DFT results

DFT-r2SCAN gives PbMg₄S₃Se₂ in #107 a formation energy from the elements of -1.33 eV atom⁻¹.
r²SCAN+D3(BJ) gives Zr3STe5 in P3m1 a formation energy from the elements of -1.18 eV atom⁻¹.
MS1 predicts that AgHg2InSe2S2 in P1 (remark: doubtful: it includes the strain energy of another functional's geometry) has a formation energy from the elements of -0.29 eV atom⁻¹.
DFT-PBEsol gives VCuTe₂ in #11 a formation energy from the elements of -0.22 eV atom⁻¹.
DFT-r2SCAN predicts that MoRuIrO6 in P3m1 has a formation energy from the elements of -1.18 eV atom⁻¹.
DFT-PBEsol predicts that ordered Cu₂GeSe₁.₅S₁.₅ in #25 (Pmm2 chemical order, 56% hetero-pairs) has a formation energy from the elements of -0.30 eV atom⁻¹.
DFT-HSE06 gives LiNbPtZn in #216 a formation energy from the elements of -0.55 eV atom⁻¹.
mBEEF gives HfSn₄S₈Se₂ in #156 (remark: doubtful: it includes the strain energy of another functional's geometry) a formation energy from the elements of -0.63 eV atom⁻¹.